DFT results

Compound & Space group & Case & Theory & Result \\
\hline
Fe3Co & - & thin (010)-oriented layer, thickness ≈ 8 Å, indexed as {110} in the underlying cubic cell, Cu substituted for the outermost Co & r2SCAN meta-GGA & work function Φ 4.7 eV \\
rock-salt NbC & Fm-3m & neutral C vacancy, 32-atom cell & WC & D(E) averaged from about 0.4 eV below to about 0.4 eV above EF 0.383 states/eV per atom \\